First-principles data

* hydroxylated α-Al2O3 (0001) facet with bridge-bonded OH at a surface concentration of 15.3/nm², C atom (in a molecule with no bond to the surface; bonded to 3 H and Si; one of 3 alike) of intact adsorbed SiMe3(NEt2), surface concentration Γ = 0.73 nm⁻²: r2SCAN on r2SCAN+rVV10 geometries Bader charge of C (ground state) -0.66 e, Bader charge of C (with the core hole, counting its charge) -1.38 e, adsorbate's gain of Bader electrons with the core hole (which overstates the charge transfer) 0.06, range of the initial-state C 1s shifts over the like atoms (highest less lowest) 0.24 eV
* hydroxylated monoclinic HfO2(001), with 7.6 bridging OH per nm², C atom (in C4HF6; bonded to H, F and 2 C) of reacted hexafluorobutadiene (turned into C4HF6 (with H from the slab, on Hf and O)), coverage 0.95 per nm²: r2SCAN on r2SCAN+rVV10 geometries (remark: other products may be lower) Bader charge of C (ground state) 0.45 e, Bader charge of C (with the core hole, counting its charge) -0.56 e, adsorbate's gain of Bader electrons with the core hole (which overstates the charge transfer) 0.21